According to MACE-MPA-0 (machine-learned potential), InSnO2 in #12 has a bulk modulus B0 of 104 GPa.